First-principles data

1. near-interface Ge vacancy in SiO2/Si0.75Ge0.25(110) (Si0.75Ge0.25 pseudomorphic to Si), depth in Si0.75Ge0.25 = 8.7 Å relative to interface 1, first-shell neighbours 2×Ge, 2×Si: DFT-HSE06 (remark: one site in one model; one charge is only metastable; this method missed its lab check) defect transition level above the valence band of Si0.75Ge0.25 for charge -2 → -3, without lattice relaxation after the transition 1.38 eV, reorganisation energy released in charge state -3 after vertical charge transition from -2 0.18 eV, defect transition level above the valence band of Si0.75Ge0.25 for charge -3 → -2, without lattice relaxation after the transition 1.05 eV, reorganisation energy released in charge state -2 after vertical charge transition from -3 0.16 eV, mass-weighted structural difference between the equilibrium geometries in charge states -2 and -3 3.3 amu^½ Å
2. interstitial H atom close to the interface of HfO2/SiO2 with Si0.75Ge0.25(001) pseudomorphically strained to Si, 0.0 Å into the Si0.75Ge0.25 from interface 1, the upper (001) face of Si0.75Ge0.25 against SiO2, bonded to 1 Ge + 1 Si at charge +1, bonded to 1 Si at charge -1: DFT-HSE06 (remark: one site in one model; this method missed its lab check; includes rebonding) defect transition level above the valence band of Si0.75Ge0.25 for charge 0 → -1, without lattice relaxation after the transition 1.19 eV, reorganisation energy released in charge state -1 after vertical charge transition from 0 0.49 eV, mass-weighted structural difference between the equilibrium geometries in charge states 0 and -1 7.4 amu^½ Å